- amorphous ternary oxide containing gallium and zinc in a mole ratio of 1 to 1, O atom (neighbours Zn at 1.82 Å (which has 3 O), Zn at 1.86 Å (4 O), Zn at 1.97 Å (4 O); 3.28 Å from the defect) at an O vacancy (charge 0; the missing O was bonded to 2 Ga and 2 Zn; nearest metals Ga at 1.4 Å, Ga at 1.6 Å, Zn at 2.3 Å, Zn at 2.8 Å and Zn at 2.9 Å): LAK ΔSCF on r2SCAN geometries (remark: not checked against measurements; a learned potential made the glass) O 1s chemical shift in binding energy, referenced to the average of all O sites in the defect-free film -0.99 eV
- reaction IrCp(CO)2(g) + 5/12 O2(g) → Ir(s) + 5/6 CpH(g) + 17/6 CO(g): ωB97M-V with measured sublimation enthalpies (remark: this method missed its lab check) ΔH(298 K) of reaction -0.42 eV
- In/Nb co-substituted Pca2₁ HfO2 (In on 3.12% of cation sites, Nb on 3.12% of cation sites), mechanically free, single SQS configuration Hf30InNbO64, uniform polarization flip, spacer layers turn polar and polar layers turn into spacers: DFT (PBEsol) (remark: the same calculation in r2SCAN+rVV10 missed its lab check; real films switch at far lower fields) homogeneous-switching coercive field from the path's steepest slope, forward 15.0 MV/cm, intrinsic coercive field for backward switching, from the steepest slope of the energy path 14.9 MV/cm
- Si(100)-(2×1) with two Cl per dimer, one on each dimer atom, reaction Cl* + PH3 → PH2* + HCl, 1.18 nm² supercell: optB88-vdW//r2SCAN+rVV10 (remark: r2SCAN+rVV10 missed its lab check on barriers) ΔE‡ (from the adsorbed state) 1.00 eV, E_TS relative to the separated reactants 0.81 eV
- clean α-Al2O3(0001), C atom (in CH3Ga; bonded to 3 H and Ga) of reacted GaMe3 (split into CH3Ga (on O) and 2 × CH3 (on Al)), surface concentration Γ = 0.73 nm⁻²: r2SCAN ΔSCF on r2SCAN+rVV10 geometries (remark: its lab check passed, but had no case like this; other products may be lower) BE(C 1s) relative to E_vac of the surface prior to adsorption (single-line experimental calibration) 289.11 eV
- gaseous triazole, name: 1,2,4-triazole: ωB97X-D3(BJ) min. signed Hirshfeld charge on one CH unit 0.12 e, maximum Hirshfeld partial charge among the CH groups 0.15 e, Hirshfeld charge of the least positive N atom among those carrying no H -0.24 e, maximum Hirshfeld charge on a single N atom with no attached H -0.18 e, stockholder (Hirshfeld) charge on the NH group 0.14 e
- hydroxylated (-111) surface of monoclinic HfO2 with 2.3 terminal and 2.3 bridging OH groups per nm², O atom (bonded to C, and to Hf of the surface; one of 2 alike) of intact adsorbed CO2, surface concentration Γ = 0.76 nm⁻²: r2SCAN ΔSCF on r2SCAN+rVV10 geometries (remark: not checked against measurements; at best metastable, as a reacted form is lower) E_B(O 1s) − E_B(O 1s, O bonded to C in CO2 gas) -4.44 eV, initial-state O 1s chemical shift referenced to C-bonded O in the free CO2 molecule -1.87 eV, screening term in ΔE_B(O 1s) relative to C-bound O in CO2(g) -2.57 eV
- pristine GaP (110) facet, surface Ga atom (bonded to 3 P; 0.6 Å below the surface's top heavy atom; one of 6 alike): HSE06 ΔSCF on r2SCAN+rVV10 geometries Ga 2p3/2 binding energy shift relative to the substrate peak 0.34 eV
- gaseous MnF, name: manganese monofluoride: CCSD(T)//ωB97X-D3(BJ) (remark: not checked against measurements) vertical IP 8.16 eV, AIE 8.05 eV, electron affinity at the fixed neutral geometry 1.19 eV, adiabatic EA 1.22 eV, vertical photodetachment energy of the anion 1.27 eV
- MgAl2O4 glass, reaction Al-O + H2O → Al-OH + H-O of one molecule with one Al-O bond, prior to adsorption, one representative bond of length 1.78 Å between the Al to be attacked (bound to 4 O) and the leaving O (bound to 3 Al, at 112° and 117° to the bond): r2SCAN+rVV10 (remark: a learned potential made the glass) Bader effective charge of the Al being attacked 2.49 e, AIM charge on the departing oxygen atom -1.68 e
- gas-phase dissociation AlH2Ph → AlHPh + H: PBE0-D3(BJ)//ωB97X-D3(BJ) (remark: not checked against measurements) BDE at 0 K 3.42 eV
- dissociation of adsorbed Mo((CH3)3CN) into Mo* and (CH3)3CN* on Mo(110): harmonic transition-state theory on RPBE//rev-vdW-DF2 (remark: a bond is so stretched that an adsorbate may be little more than its pieces; a ligand is bound by another atom than usual; the saddle has no imaginary mode on a rigid slab; the barrier may be far too high, as the path may not begin at the reactant's lowest pose) log10 of the forward rate constant in s⁻¹ at 200 °C 6.3, log10 of the forward rate constant in s⁻¹ at 300 °C 7.5, log10 of the forward rate constant in s⁻¹ at 400 °C 8.2
- aqueous equilibrium [SiO2(OH)2]²⁻ + C2H5NO2 + H2O ⇌ [Si(C2H4NO2)(OH)5]²⁻, ligand, in any protonation state: glycinate: r2SCAN-D4/SMD//B3LYP-D4 with no outer waters (remark: not checked against measurements, and ωB97M-V/SMD's mean absolute error on binding constants is 8.1 log units) base-10 logarithm of the equilibrium constant at 25 °C -0.7
- Rh [Fm-3m], Ga on Rh's site: LAK + defect scattering theory dρ_0/dc (c → 0) 3.14 μΩ cm per at.%
- pair of neutral Nb and Ir atoms in vacuum, lowest electronic state found, classical scattering, repulsive part of the potential, vs. center-of-mass energy: scalar-relativistic LDA (remark: not checked against measurements) diffusion cross-section Q⁽¹⁾ at E = 100 eV 4.72 Å², diffusion cross-section Q⁽¹⁾ at E = 300 eV 3.25 Å², diffusion cross-section Q⁽¹⁾ at E = 1000 eV 1.95 Å², diffusion cross-section Q⁽¹⁾ at E = 3000 eV 1.09 Å²
- amorphous TiO2 surface with an OH density of 4.1 nm⁻², full inhibitor layer of (dimethylamino)trimethylsilane (bound by SiMe3(NMe2) + H* → SiC3H9* + C2H7N), 3.4 molecules per nm² in a 1.46 nm² surface cell: r2SCAN+rVV10 (remark: one patch of a glass that a learned potential made) largest opening diameter after removal of the most weakly bound molecule 3.0 Å, van der Waals footprint of the molecules as a fraction of the surface area 0.91, widest opening diameter 1.5 Å, mean top-atom height of the adsorbed molecules above the surface 3.5 Å
- β-Si3N4(0001) with mixed NH2 (6.0 per nm²) and NH (6.0 per nm²) termination, reaction N-BCl2* + NH3 → N-BCl(NH2)* + HCl (co-reactant's ligand exchange; following N-H* + BCl3 → N-BCl2* + HCl; the grafted B is bonded to one NH of the surface), 1.50 nm² surface cell: rev-vdW-DF2//r2SCAN+rVV10 (remark: r2SCAN+rVV10 missed its lab check on barriers) transition-state energy relative to the adsorbed state 0.33 eV, E_TS relative to separated reactants -0.48 eV, E_b,rev referenced to the adsorbed products 0.66 eV, ΔE‡_overall, largest rise from any state to a subsequent one, desorption step included 1.09 eV
- isolated Mo atom on unsupported graphene with a 21.8° tilt GB made up of five- and seven-membered rings: rev-vdW-DF2 on r2SCAN+rVV10 geometries (remark: not checked against measurements; assumes that the spin changes freely) penetration barrier through the sheet from the landing site 3.73 eV
- interstitial H in loosely packed, low-density amorphous InGaZnO4 (5.24 g/cm³), structure 6, 168 atoms per cell, E_F = E_C, μ = ½E(H2): HISS (remark: a learned potential made the glass; not checked against measurements) defect formation energy at the lowest-energy site (q = -1, only the hydride counted for q = -1) -0.20 eV
- atomic Cl adsorbed on Si-terminated tetragonal MoSi2(112) precovered with 8.1 Cl per nm², surface cell area 1.24 nm²: r2SCAN+rVV10//rev-vdW-DF2 (remark: the same calculation in rev-vdW-DF2 missed its lab check on clean surfaces; the surface itself rearranges; the layer has a lower arrangement that the search missed; may include a further rebuilding of the surface) ΔE_ads (negative for stable adsorption) -2.60 eV, change in adsorption energy relative to the clean surface (positive = weaker binding) 1.28 eV
- Pbcn-HfO2 containing 6.25 at.% La (cation basis) and 3.12 at.% F (anion basis), fully relaxed, single Hf30La2O62F2 SQS: DFT (PBEsol) (remark: not checked against measurements) relative energy (polar Pca2_1 phase = 0) 55.5 meV per formula unit
- wurtzite GaN alloyed with Mg and Si at 16.7% and 16.7% of the cation sites, respectively, (0001) film, -2% biaxial strain, one Ga32Mg8Si8N48 SQS, single-domain: DFT-LDA (remark: the same calculation in r2SCAN+rVV10 missed its lab check) piezoelectric modulus d33,f of a laterally clamped film along the surface normal 1.73 pm/V
- wurtzite AlN alloyed with Mg and Zr at 8.33% and 8.33% of the cation sites, respectively, (0001) epitaxial film, -3% biaxial strain, alloy modeled by one Al40Mg4Zr4N48 SQS: DFT-LDA (remark: not checked against measurements) piezoelectrically stiffened longitudinal sound velocity along the c axis 10.32 km s⁻¹
- reaction Sc(acac)* + H* → Sc* + Hacac* on Al/Sc-terminated Al3Sc(111), Hacac: acetylacetone (enol), acac: acetylacetonate: harmonic transition-state theory on optB88-vdW//rev-vdW-DF2 (remark: the same calculation in rev-vdW-DF2 missed its lab check on barriers; the saddle is only one stage's, and another may be higher; the barrier may be too low, as DFT didn't follow the whole path; DFT didn't follow the whole path) lg(k_f/s⁻¹) at 200 °C, site-normalised, unit coverages -26.5, lg(k_f/s⁻¹) at 300 °C, site-normalised, unit coverages -19.5, lg(k_f/s⁻¹) at 400 °C, site-normalised, unit coverages -14.6, log10(k_rev/s⁻¹) at 300 °C, per site at unit coverages 4.2